At the DD-PBE0 on HSE06 geometries level, a substitutional Cu atom in Ge (germanium) (at the measured lattice, charge -2, spin 1/2, about Cs symmetry, nucleus: Cu with 4 Ge at 2.30 to 2.35 Å, part of the defect, 2.35 Å from the atom with the most spin) (remark: not checked against measurements; probably depends on the cell's size; sensitive to the k-mesh) shows a ⁶³Cu quadrupole coupling constant C_Q of -27.7 MHz.

At the PBEsol on HSE06 geometries level, a defect pair of a Ca substitutional on Hf and a Cu interstitial defect in monoclinic hafnium oxide [P2_1/c, no. 14] (charge +2, spin 1/2, about C1 symmetry, nucleus: Cu with 4 O at 1.80 to 1.83 Å, 1 Ca at 2.56 Å and 1 Hf at 2.60 Å, part of the defect, 3.86 Å from the atom with the most spin) (remark: not checked against measurements) shows a ⁶³Cu quadrupole coupling constant C_Q of 46.4 MHz.